## Mo(110) with a single adatom, reaction Mo(CO)2* → Mo(CO)2(g) at the added Mo atom (originally bonded to 4 Mo), 1.75 nm² surface cell
rev-vdW-DF2//r2SCAN+rVV10 results
remark: not checked against measurements; a state may be metastable
desorption energy of the etch product: 7.08 eV